DFT (r2SCAN) gives a Ga atom (bonded to 4 O; 2.94 Å from the defect) at an O vacancy (charge +2; the missing O was bonded to 3 Ga; nearest metals Ga at 2.2 Å, Ga at 2.3 Å, Ga at 2.4 Å, Ga at 2.9 Å and Ga at 3.3 Å) in amorphous Ga-Zn oxide (Ga:Zn = 5:1) (remark: not checked against measurements; a learned potential made the glass; without the cell's charged background, about 0.2 eV higher per unit of positive charge; with the core hole its sign may differ) a Ga 1s BE shift (initial state only) vs. mean Ga BE of the defect-free film of 0.57 eV and an initial-state Ga 1s core-level binding energy shift relative to the same atom in the defect-free structure of 0.18 eV.

r2SCAN-D4/SMD//B3LYP-D4 gives the aqueous-phase hydrolysis of the Ge-Se linkage by water in the GeH2(OH)-SeGeH3 cluster representing GeSe (direct mechanism in pure water, no adduct, 3 extra explicit H2O) (remark: this method missed its lab check) a free energy of the pre-reaction complex with respect to the isolated reactants at 25 °C of 11.3 kJ mol⁻¹, a ΔG_TS vs. isolated reactants (Ge–O formation + Ge–Se scission + H transfer, T = 25 °C) of 62.9 kJ mol⁻¹ and a free energy of the product complex with respect to the isolated reactants at 25 °C of 46.5 kJ mol⁻¹.

hybrid DFT (HSE06) predicts that wurtzite ZnO with Sc on 12.5% of the cation sites and compensating vacancies on 6.25% of the cation sites (stress-free, one quasi-random Zn39Sc6O48 cell, single domain) (remark: not checked against measurements) has a C11 of 180 GPa, a C12 of 104 GPa, a C13 of 87 GPa, a C33 of 151 GPa and a C44 of 40 GPa.

DFT (PBEsol) gives lateral Hf diffusion within the coincidence-lattice interface of Ir(111) on Ti-terminated TiN(111) (16:13 coincidence cell, rotation angle 13.9°, TiN strained by 0.8% and 0.8%) (remark: the same calculation in r2SCAN missed its lab check; an idealized interface) a relative stability of substitutional Hf (energy above the lowest-energy Hf state there) of 0.00 eV.